Calculations on an In atom (bonded to 5 O at 2.00 to 2.34 Å; 3.4 Å from the defect's centre; 0.6 Å into the amorphous SiO2 from the interface) at an O vacancy (charge +2; 1.3 Å into the amorphous InGaZnO4 from the interface) in a stack of amorphous SiO2/amorphous InGaZnO4 heterostructure with PBEsol ΔSCF on HSE06 geometries (remark: atoms' shifts narrowly missed their lab check; one small model of the interface; includes a wider rearrangement of the stack; atoms move off their sites) yield a final-state contribution to the In 3d core-level shift relative to the same atom without the defect of -0.04 eV.